First-principles data

Ba2 Ce1 Cs3 O6 in C2/m, no. 12 | DFT-HSE06 | calculated energy band gap: 0.3 eV
Fe3 O24 P6 Sn1 V2 in P1, no. 1 | DFT-HSE06 | calculated energy band gap: 0.5 eV
As2 Yb1 Zn2 in P-3m1, no. 164 | DFT-HSE06 | calculated energy band gap: 0.7 eV
As2 K4 Zn1 in R-3m, no. 166 | DFT-HSE06 | calculated energy band gap: 1.4 eV
Ac2 Li1 O6 Tc1 in P2_1/c, no. 14 | DFT-HSE06 | calculated energy band gap: 1.6 eV
MnCoIrGa in F-43m | DFT-r2SCAN | calculated energy band gap: 0.0 eV
Mg2Ag3Ga4 in C2/m | DFT-r2SCAN | calculated energy band gap: 0.0 eV
K5 O5 U1 in C2/m, no. 12 | DFT-HSE06 | calculated energy band gap: 2.4 eV
N5 P1 Y3 in I4/mcm, no. 140 | DFT-HSE06 | calculated energy band gap: 0.0 eV
B2 KCl in Pm-3m, no. 221 | DFT-HSE06 | calculated energy band gap: 6.5 eV; vs observed: KCl (Fm-3m): band gap = 8.69 eV
Al2 Cr4 Se9 in P-3c1, no. 165 | DFT-HSE06 | calculated energy band gap: 0.8 eV
K2Np2TiS6 in C2/m | DFT-HSE06 | calculated energy band gap: 0.4 eV